Simulation summary

Within r²SCAN, orthorhombic B2 Ba1 O13 S3 (space group Pnma) (at 300 K) is found to have a median phonon lifetime (heat-carrying modes, minimum-κ direction) of 5.1 ps. hexagonal Fe-Ga compound Fe2Ga (space group P-62m) was studied in r²SCAN (remark: elastically unstable), where its elastic stiffness C44 equals -24.1 GPa. Within r²SCAN + SOC, orthorhombic aluminum chromium sulfide AlCrS3 (space group Cmc21) is found to have a magnetic anisotropy constant K of 0.025 MJ/m³ and a magnetic anisotropy energy (MAE) of 0.015 meV per magnetic atom. monoclinic manganese germanide MnGe2 (space group C2/m) was studied in r²SCAN + SOC, where its Mn orbital moment for magnetization along [103] equals 0.016 Bohr magnetons and its orbital magnetic moment of manganese with spins along the b axis equals 0.018 Bohr magnetons. Nb on Zr's site in Pb5ZrTi4O15 (space group Cmm2) (in the growth that favours it most) was studied in r²SCAN with HSE06 band edges (remark: further charges may be stable), where its defect formation energy ΔHD,q (q = +1, EF = EV) equals -1.99 eV. K2NpSnBr8 (space group P2/m) was studied in HSE, where its computed minimum vertical gap between the valence and conduction bands equals 1.51 eV. Within r²SCAN, tetragonal Co-Ir-Ga compound Co4IrGa5 (space group P4/mmm) is found to have an iridium electric field gradient (Vzz) of 3.77 ×10²¹ V/m², an asymmetry parameter of the electric field gradient at Ir of 0.00, a magnitude of e²qQ/h at the Ir site of 74.3 MHz and a position of the highest-frequency peak in the iridium NQR spectrum of 37.2 MHz. Within HSE06 + SOC, holes in Zn2Ni3O8 (space group C2/m) is found to have a S at carrier concentration 1e+18 cm⁻³ and T = 600 K of 805 uV/K, a S at carrier concentration 1e+19 cm⁻³ and T = 600 K of 607 uV/K, a S at carrier concentration 1e+20 cm⁻³ and T = 600 K of 409 uV/K and a S at carrier concentration 1e+21 cm⁻³ and T = 600 K of 213 uV/K. Within r²SCAN, monoclinic Au-Zn-Ga compound AuZn2Ga (space group P21/m) is found to have a gold electric field gradient (Vzz) of 20.3 ×10²¹ V/m², an asymmetry parameter of the electric field gradient at Au of 0.64, a magnitude of e²qQ/h at the Au site of 269 MHz and a position of the highest-frequency peak in the gold NQR spectrum of 143 MHz. Within r²SCAN, rhombohedral As2 Eu1 Ga2 O7 (space group R32) is found to have a per-axis rms displacement of Eu atoms from equilibrium at 298 K of 0.102 angstrom, a per-axis rms displacement of Ga atoms from equilibrium at 298 K of 0.096 angstrom, a per-axis rms displacement of As atoms from equilibrium at 298 K of 0.099 angstrom and a per-axis rms displacement of O atoms from equilibrium at 298 K of 0.143 angstrom. Within HSE, trigonal H2 Np2 P1 Se1 (space group P-3m1) is found to have a computed VBM–CBM gap of 0.8 eV. tetragonal Sc-Cr-Rh compound ScCrRh6 (space group P4/mmm) was studied in r²SCAN, where its ΘCW equals -41 K. Within r²SCAN, CsMn(CN)3 (space group Fm-3m) (at 600 K) is found to have a frequency ω at which the normalized cumulative κL reaches 90% of 347 1/cm. Ba2Cu2RhO6 (space group R-3m) was studied in HSE, where its max abs(m) in Rh atomic spheres equals 0.69 Bohr magnetons, its max abs(m) in Cu atomic spheres equals 0.64 Bohr magnetons and its max abs(m) in O atomic spheres equals 0.16 Bohr magnetons. Within r²SCAN, hexagonal Ca-Cu compound Ca7Cu3 (space group P63mc) is found to have an electron population outside the atomic regions per formula unit of 0.15. Within r²SCAN+rVV10, SiO2 (101) (P43212) deposited on β-ZrMo2O8 (001) is found to have a separation work of 1.35 J/m2 and an interface dipole Δ of -0.03 eV. Y8CN3 (space group R-3m) was studied in r²SCAN+rVV10, where its carbon electric field gradient (Vzz) equals 0.67 ×10²¹ V/m², its asymmetry parameter of the electric field gradient at C equals 0.00, its nitrogen electric field gradient (Vzz) equals -0.57 ×10²¹ V/m², its asymmetry parameter of the electric field gradient at N equals 0.96, its magnitude of e²qQ/h at the N site equals 0.283 MHz and its position of the highest-frequency peak in the nitrogen NQR spectrum equals 0.280 MHz. FeGa3 (space group P42/mnm) (on the r2SCAN structure) was studied in G0W0@HSE06, where its computed minimum vertical gap between the valence and conduction bands equals 1.07 eV. A Cl_{O} center in ilmenite-type ZnTiO3 (space group R-3) (in the growth that favours it most) was studied in r²SCAN with HSE06 band edges (remark: further charges may be stable), where its formation energy (EF = Eg/2) equals 1.04 eV. Fm-3m PbS(100) on Pm-3m SrZrO3(100) was studied in r²SCAN+rVV10 with HSE06 band edges (remark: this method missed its lab check), where its conduction band lineup (PbS measured from SrZrO3) equals -2.54 eV. sillenite-type Bi12SiO20 (on the r2SCAN structure) was studied in an optimally tuned hybrid with spin-orbit coupling, where its computed minimum vertical gap between the valence and conduction bands equals 3.85 eV. Within r²SCAN with HSE06 band edges, W on Nb's site in Sc11Nb3O24 (space group P1) (site 1a at 0.51 0.32 0.65) (remark: further charges may be stable) is found to have a (+/0) defect level below the bottom of the conduction band of 0.88 eV. Within r²SCAN, cubic uranium osmium phosphide UOs4P12 (space group Im-3) is found to have an osmium electric field gradient (Vzz) of 13.3 ×10²¹ V/m², an asymmetry parameter of the electric field gradient at Os of 0.12, a magnitude of e²qQ/h at the Os site of 276 MHz and a position of the highest-frequency peak in the osmium NQR spectrum of 138 MHz. Within r²SCAN+rVV10 with HSE06 band edges, Pnma P2O5(100) on Fm-3m PbSe(110) (remark: this method missed its lab check) is found to have a conduction band lineup (P2O5 measured from PbSe) of 1.18 eV.